DFT results

hydroxylated alpha-Al2O3 (0001) surface with 15.3 bridging OH groups per square nanometre, reaction O-H* + Hf(OMe)4 → O-Hf(OMe)3* + MeOH (first ligand exchange), 1.37 nm² cell by r2SCAN+rVV10 -> Hf–O distance for the bond formed in the reaction, in the product 2.05 Å
4H-SiC(0001), with one OH on each top Si atom, reaction O-H* + HfCl4 → O-HfCl3* + HCl (first ligand exchange), 0.98 nm² cell by r2SCAN+rVV10 (remark: on the hexagonally stacked one of this polytype's two terraces) -> Hf–O distance for the bond formed in the reaction, in the product 1.97 Å
β-Si3N4(0001) slab carrying 6.0 OH and 6.0 NH surface groups per nm², reaction O-H* + Hf(NMe2)4 → O-Hf(NMe2)3* + HNMe2 (Hf(NMe2)4 = tetrakis(dimethylamido)hafnium), 1.50 nm² cell by r2SCAN+rVV10 (remark: the slab has a lower form) -> Hf-O distance of the bond formed in the reaction, in the product geometry 2.02 Å
hydroxylated m-HfO2(-111) with 2.3 terminal and 2.3 bridging OH groups per nm², reaction O-Hf(OMe)3* + H2O → O-Hf(OH)(OMe)2* + MeOH (co-reactant's ligand exchange; following O-H* + Hf(OMe)4 → O-Hf(OMe)3* + MeOH; the grafted Hf is bonded to two O of the surface), 1.31 nm² cell by r2SCAN+rVV10 -> Hf–O distance for the bond formed in the reaction, in the product 1.94 Å
amorphous SiO2 with 4.1 OH per nm², reaction O-H* + HfCpCl3 → O-Hf(C5H5)Cl2* + HCl (HfCpCl3 = trichloro(cyclopentadienyl)hafnium), 1.45 nm² cell by r2SCAN+rVV10 (remark: one patch of a glass that a learned potential made; the slab has a lower form) -> Hf-O distance of the bond formed in the reaction, in the product geometry 1.92 Å
amorphous TiO2 with 4.1×10¹⁴ OH/cm², reaction O-H* + HfCpCl3 → O-HfCl3* + CpH (HfCpCl3 = trichloro(cyclopentadienyl)hafnium), 1.46 nm² cell by r2SCAN+rVV10 (remark: one patch of a glass that a learned potential made) -> Hf-O distance of the bond formed in the reaction, in the product geometry 2.25 Å
hydroxylated m-ZrO2(-111) with 4.5 × 10¹⁴ bridging OH/cm², reaction O-H* + HfCpCl3 → O-HfCl3* + CpH (HfCpCl3 = trichloro(cyclopentadienyl)hafnium), 1.33 nm² cell by r2SCAN+rVV10 -> Hf-O distance of the bond formed in the reaction, in the product geometry 1.86 Å
a-InGaZnO4 surface, OH coverage 6.9 nm⁻², reaction O-H* + O-Hf(NEtMe)3* → (O)2Hf(NEtMe)2* + HNEtMe (later ligand exchange; following O-H* + Hf(NEtMe)4 → O-Hf(NEtMe)3* + HNEtMe; the grafted Hf is bonded to two O of the surface), 1.16 nm² cell by r2SCAN+rVV10 (remark: may be largely strain; one patch of a glass that a learned potential made; other bonds change too) -> Hf–O distance for the bond formed in the reaction, in the product 2.17 Å
amorphous Ta2O5 with 4.7×10¹⁴ OH/cm², reaction O-H* + HfCp(OMe)3 → O-Hf(OMe)3* + CpH (HfCp(OMe)3 = (cyclopentadienyl)trimethoxohafnium), 1.27 nm² cell by r2SCAN+rVV10 (remark: one patch of a glass that a learned potential made; the slab has a lower form) -> Hf-O distance of the bond formed in the reaction, in the product geometry 1.96 Å